Computed values

crystal, space group, functional, interband ε2 (0.5 eV), interband ε2 (0.75 eV), interband ε2 (1 eV), interband ε2 (1.25 eV), interband ε2 (1.5 eV), interband ε2 (2 eV)
La2CuN, Cmcm, r2SCAN, 55, 45, 21, 14, 14, 8.5